Computed values

DFT (r2SCAN) gives RuBiO3 [Pm-3m] a density of states within about 0.2 eV of the Fermi level of 0.579 states/eV per atom, a spin polarisation near the Fermi level of -74.51 % and a largest spin moment on one atom of 0.674 μB.

PBE+U predicts that RbZnCoF6 [Imma] has a largest spin moment on one atom of 3.250 μB.

DFT (PBEsol) predicts that Pb2NaCsI6 [P4/mmm] has a volume of 49 Å³/atom.

DFT (PBE) predicts that GaIn6N7 [R3m] (remark: doubtful: it includes the strain energy of another functional's geometry) has an energy of formation of 0.1 eV/atom.